## orthorhombic Cu2Tl2GeTe4 (Fmm2, no. 42), (110) facet, 4.1 Å thick layer
MACE-MPA-0 (machine-learned potential) results
remark: doubtful
surface energy γ: 0.14 J m-2

## monoclinic VCo5 intermetallic (C2/m, no. 12)
SevenNet-0 (machine-learned potential) results
average volume per atom: 10.8 Å³ per atom

## orthorhombic YAsSe (Pnma, no. 62), (010) facet, 9.6 Å thick layer
WC results
work function Φ: 4.66 eV

## orthorhombic ordered In0.75Ga0.25P (Pmm2, no. 25), neutral In_Ga, 32-atom simulation cell
r2SCAN results
avg. 1NN radial relaxation around the defect (+ outward, − inward): 0.145 Å
greatest distance moved by any host atom: 0.148 Å

## orthorhombic Au3Ba6AsP2 (Immm, no. 71)
HSE06 results
remark: doubtful: it includes the strain energy of another functional's geometry
alloy formation enthalpy from the Fm-3m parent compounds Ba2AuP and Ba2AuAs: -0.101 meV atom⁻¹

## triclinic lead cadmium tin selenide (Pb3CdSn2Se6) (P1, no. 1), neutral V_Se (next to 2 Cd, 2 Pb and 2 Sn), 24-atom simulation cell, with respect to the elemental phases
PET-OMAD-S (machine-learned potential) results
ΔE_f: 1.98 eV

## orthorhombic Ti3ZnAl intermetallic (Cmcm, no. 63), (110) facet, 7.6 Å thick layer
HSE06 results
remark: doubtful: it includes the strain energy of another functional's geometry
surface energy γ: 2.08 J m-2

## IrCuAl2 (Fm-3m), neutral Cu-on-Al antisite, 32-atom cell
r2SCAN results
DOS within ~0.4 eV of E_F: 0.344 states/eV per atom

## rhombohedral hafnium zirconium niobium nitride (HfZr2NbN4) (R-3m, no. 166), (11-20) facet, 8.0 Å thick layer
r2SCAN results
DOS within ~0.2 eV of E_F: 0.558 states/eV per atom

## monoclinic Cs2NH5 (Cm, no. 8), (010) facet, 10.9 Å thick layer
TASK results
remark: doubtful
theoretical direct gap E_g,dir: 3.055 eV

## hexagonal ytterbium copper antimonide (YbCuSb) (P63/mmc, no. 194), Pd_Cu, site fraction 1/8
BEEF-vdW results
remark: doubtful: it includes the strain energy of another functional's geometry
ΔE_sub: -0.64 eV

## PtCu3 (Pm-3m)
LDA results
DOS within ~0.4 eV of E_F: 0.484 states/eV per atom

## Ti4C2SnPb (P2/m)
PBEsol results
DOS within ~0.4 eV of E_F: 0.614 states/eV per atom
modulus of rigidity (Hill average): 65.26 GPa
Hill Young's modulus E_H: 168.1 GPa
highest zone-center phonon frequency of the computed cell: 636.2 cm^-1
alloy formation enthalpy from the R-3m parent compounds Ti2CSn and Ti2CPb: 3.212 meV atom⁻¹
Poisson's ratio ν_H in the Hill approximation: 0.288

## MgCN2 (R-3m), (10-10) surface, 4.7 Å film
HISS results
theoretical direct gap E_g,dir: 1.431 eV

## tetragonal Ca4Ni3Bi8 intermetallic (P-4m2, no. 115), neutral V_Bi (site 1 of 4), 30-atom simulation cell
HSE06 results
remark: doubtful: the cells may differ in a second way, such as a distortion that only some of them made, so their differences needn't come from the stated change
DOS within ~0.4 eV of E_F: 0.432 states/eV per atom

## TaNbCrRu (P4mm), (110) surface, 6.6 Å film
HSE06 results
theoretical band gap: 0.00 eV